[r²SCAN] amorphous InGaZnO4 quenched at 3 K/ps, Zn atom (bonded to 4 O; 3.57 Å from the defect) at an O vacancy (charge 0; the missing O was bonded to 2 In and 1 Zn; nearest metals Zn at 1.6 Å, In at 1.9 Å, In at 1.9 Å, Ga at 3.3 Å and Zn at 3.6 Å) (remark: such values missed their lab check; a learned potential made the glass): ⁶⁷Zn quadrupole coupling constant (C_Q) = -23.4 MHz, η (EFG) = 0.56